Simulation summary

Si18.9Y12.2La5.1Ti3.2O41.2N19.4 glass / r2SCAN (remark: a learned potential made the glass) / calculated band gap (tail states included): 2.516 eV
Hf27Al7.6O65.4 glass / r2SCAN (remark: a learned potential made the glass) / static dielectric constant ε_0: 17.443